Simulation summary

rhombohedral Al6GaSb4As3 (space group R3m), (0001) plane strained biaxially by +3% | SCAN0 | calculated energy gap 1.53 eV
Rb2NaFeBr6 (space group Fm-3m) | M06-SX (remark: not the ground state; doubtful) | orientationally averaged effective hole mass (harmonic average) 1.115 mₑ